Calculated properties

With r2SCAN, we obtain for Ca2Pd4CuAs3 [P-4m2] a ρλ figure of merit along the worst transport axis of 23.9 ×10⁻¹⁶ Ω m². With r2SCAN+rVV10, we obtain for tetragonal In4PbBi3 [I4/mcm] a ρλ figure of merit along the worst transport axis of 50.2 ×10⁻¹⁶ Ω m². Calculations on orthorhombic CaBiO3 [Pnma] with r2SCAN yield a ρλ figure of merit along the worst transport axis of 504 ×10⁻¹⁶ Ω m². With r2SCAN, we obtain for orthorhombic Zn5Al [Cmmm] a ρλ figure of merit along the worst transport axis of 6.89 ×10⁻¹⁶ Ω m². With r2SCAN, we obtain for PtAu4 [Cmmm] a ρλ figure of merit along the worst transport axis of 12.8 ×10⁻¹⁶ Ω m². Calculations on Hf4InSnC2 [P-6m2] with r2SCAN yield a ρλ figure of merit along the worst transport axis of 33.3 ×10⁻¹⁶ Ω m². With r2SCAN+rVV10, we obtain for monoclinic Ta2RhSe6 [C2/m] a ρλ figure of merit along the worst transport axis of 535 ×10⁻¹⁶ Ω m². Calculations on tetragonal ScMnPt2 [I4/mmm] with r2SCAN yield a ρλ figure of merit along the worst transport axis of 30.1 ×10⁻¹⁶ Ω m² and a current spin polarization of -1 %. Calculations on orthorhombic Sc5HfCu6 [Cmmm] with r2SCAN yield a ρλ figure of merit along the worst transport axis of 15.2 ×10⁻¹⁶ Ω m². With r2SCAN, we obtain for orthorhombic Zr4CN [Imma] a ρλ figure of merit along the worst transport axis of 21.1 ×10⁻¹⁶ Ω m² and a current spin polarization of 19 %. With r2SCAN, we obtain for In7Ga2Sn2 [C2/m] a ρλ figure of merit along the worst transport axis of 13.5 ×10⁻¹⁶ Ω m². With r2SCAN, we obtain for CaAu2In2 [P21/m] a ρλ figure of merit along the worst transport axis of 33.4 ×10⁻¹⁶ Ω m². Calculations on La3Pd4In2 [C2/m] with r2SCAN yield a ρλ figure of merit along the worst transport axis of 26.4 ×10⁻¹⁶ Ω m². With r2SCAN, we obtain for orthorhombic NaPtPb2 [Cmcm] a ρλ figure of merit along the worst transport axis of 24.0 ×10⁻¹⁶ Ω m². With r2SCAN, we obtain for tetragonal Ca2MgPd4Sb3 [P-4m2] a ρλ figure of merit along the worst transport axis of 21.2 ×10⁻¹⁶ Ω m². With r2SCAN, we obtain for EuPb [P4/mmm] a ρλ figure of merit along the worst transport axis of 122 ×10⁻¹⁶ Ω m². Calculations on Hf2Ni7 [C2/m] with r2SCAN yield a ρλ figure of merit along the worst transport axis of 13.3 ×10⁻¹⁶ Ω m². With r2SCAN, we obtain for tetragonal Y2Pd3PtGe4 [P-4m2] a ρλ figure of merit along the worst transport axis of 18.7 ×10⁻¹⁶ Ω m². With r2SCAN, we obtain for Ag7Au3In2 [Cmmm] a ρλ figure of merit along the worst transport axis of 12.5 ×10⁻¹⁶ Ω m². With r2SCAN, we obtain for tetragonal Sr4LaIn5 [P4/mmm] a ρλ figure of merit along the worst transport axis of 24.6 ×10⁻¹⁶ Ω m². Calculations on monoclinic ScZn11Si [C2/m] with r2SCAN yield a ρλ figure of merit along the worst transport axis of 20.5 ×10⁻¹⁶ Ω m². With r2SCAN, we obtain for orthorhombic La3Ir2Si3 [Cmcm] a ρλ figure of merit along the worst transport axis of 61.8 ×10⁻¹⁶ Ω m². With r2SCAN, we obtain for tetragonal VMo2Rh9 [P4/mmm] a ρλ figure of merit along the worst transport axis of 9.97 ×10⁻¹⁶ Ω m². Calculations on CaPd2F11 [I4/mcm] with r2SCAN yield a ρλ figure of merit along the worst transport axis of 123 ×10⁻¹⁶ Ω m² and a current spin polarization of -99 %. Calculations on hexagonal Hf3AuC2 [P6_3/mmc] with r2SCAN yield a ρλ figure of merit along the worst transport axis of 16.6 ×10⁻¹⁶ Ω m². Calculations on orthorhombic Sr3Al2Sn2 [Immm] with r2SCAN yield a ρλ figure of merit along the worst transport axis of 302 ×10⁻¹⁶ Ω m². With r2SCAN, we obtain for orthorhombic MgAg4Sn [Cmmm] a ρλ figure of merit along the worst transport axis of 12.7 ×10⁻¹⁶ Ω m². With r2SCAN, we obtain for tetragonal RuPdIn2 [P4/mmm] a ρλ figure of merit along the worst transport axis of 25.3 ×10⁻¹⁶ Ω m². Calculations on orthorhombic Sr2RhPtSn4 [Amm2] with r2SCAN yield a ρλ figure of merit along the worst transport axis of 23.6 ×10⁻¹⁶ Ω m². With r2SCAN, we obtain for orthorhombic Mg5Ir6Sn [Cmmm] a ρλ figure of merit along the worst transport axis of 10.3 ×10⁻¹⁶ Ω m². Calculations on tetragonal VNi9Al2 [P4/mmm] with r2SCAN yield a ρλ figure of merit along the worst transport axis of 33.5 ×10⁻¹⁶ Ω m² and a current spin polarization of 1 %. Calculations on V8Al4C3N [P-3m1] with r2SCAN yield a ρλ figure of merit along the worst transport axis of 52.2 ×10⁻¹⁶ Ω m².